First-principles data

Hf2As (Pnnm) | r²SCAN | average volume per atom 20 A^3/atom